Computed values

monoclinic MgWO4 by r2SCAN0 → total magnetic moment per atom 0.00 Bohr magnetons per atom
marcasite-type FeP2 (space group Pnnm) by r²SCAN → total magnetic moment per atom 0.00 Bohr magnetons per atom
PbCu2Te3 (space group Imm2, #44) by r2SCANh → total magnetic moment per atom 0.00 Bohr magnetons per atom
BaCu2SnSe4 (space group Ama2) by HSE → total magnetic moment per atom 0.00 Bohr magnetons per atom
SmSbO4 (space group P2_1/c, #14) by r²SCAN (remark: 4f moments left out) → total magnetic moment per atom 0.00 Bohr magnetons per atom
V3Si2O8 (space group P2_1/c, #14) by HSE → total magnetic moment per atom 0.00 Bohr magnetons per atom
Mg7Pd2Ga2 (space group C2/m, #12) by r²SCAN → total magnetic moment per atom 0.00 Bohr magnetons per atom
Pb2MoO5 (space group C2/m, #12) by r2SCAN+rVV10 → total magnetic moment per atom 0.00 Bohr magnetons per atom
Pu2Pd2In (space group P4/mbm, #127) by r²SCAN → total magnetic moment per atom 0.00 Bohr magnetons per atom
Li2Ca3Zn2P4 (space group C2/m, #12) by r2SCAN+rVV10 → total magnetic moment per atom 0.00 Bohr magnetons per atom
Ca2PtO4 (space group Cmmm, #65) by HSE → total magnetic moment per atom 0.00 Bohr magnetons per atom
SnSbSe2Cl (space group C2/m, #12) by r2SCAN+rVV10 → total magnetic moment per atom 0.00 Bohr magnetons per atom
HoGeSi (space group Cmcm, #63) by LDA (remark: 4f moments left out) → total magnetic moment per atom 0.00 Bohr magnetons per atom
fresnoite-type K2V3O8 by r2SCAN+U (remark: the magnetic order is undecided) → total magnetic moment per atom 0.08 Bohr magnetons per atom
chalcopyrite CdSiAs2 by GGA-PBEsol → total magnetic moment per atom 0.00 Bohr magnetons per atom
KYP2O7 (space group C2/c, #15) by r²SCAN → total magnetic moment per atom 0.00 Bohr magnetons per atom
V2Al5Ge5 (space group Cmcm, #63) by r²SCAN → total magnetic moment per atom 0.00 Bohr magnetons per atom
Cu2CdSnSe2S2 (space group C2) by r²SCAN → total magnetic moment per atom 0.00 Bohr magnetons per atom
AuCu3-type UGe3 (space group Pm-3m, #221) by r2SCAN+rVV10 → total magnetic moment per atom 0.00 Bohr magnetons per atom
NiPt2Te2 (space group Ibam, #72) by r2SCAN+rVV10 → total magnetic moment per atom 0.00 Bohr magnetons per atom
NaIrB (space group Fmmm, #69) by r²SCAN → total magnetic moment per atom 0.00 Bohr magnetons per atom
Hf3AlB8 (space group P6/mmm, #191) by LDA → total magnetic moment per atom 0.00 Bohr magnetons per atom
Ni8ScB15O32 (space group P1) by r2SCAN+U → total magnetic moment per atom 0.00 Bohr magnetons per atom
TlCa2Pb2Te5 (space group I4/mmm, #139) by r²SCAN → total magnetic moment per atom 0.00 Bohr magnetons per atom